First-principles data

ZrSeS4 in P2/m; rVV10; shear modulus (Hill average): 22.33 GPa; Young's modulus (Hill average): 55.89 GPa; Poisson's ratio (Hill average): 0.251